First-principles data

Within LDA, W3CrB4(0 1 0) surface in Imm2 (7.7-Å-thick slab) (remark: doubtful: it includes the strain energy of another functional's geometry) is found to have a specific surface energy of 4.45 J/m^2.
Within SG4, substitutional sodium on the calcium site (NaCa) in Ca2Ir3O8 in R-3m (1/4 substitution) is found to have a substitutional energy of 3.24 eV.